compound  theory  remark  additive-assisted fraction of nitride ER  log₁₀ S (selectivity for nitride)
HF/TFA (270 °C, 3000 Pa)  B3LYP-D3(BJ) saddle energies with OrbMol vibrations in Eyring rates  the pressure is the additive's, beside 1,000 Pa of HF  0.88  3.48